We ran rev-vdW-DF2 on ZrHCpCl2 adsorbed on Al-terminated D023-ZrAl3(110) and found that its Zr–H bond length in the adsorbate is 1.95 Å.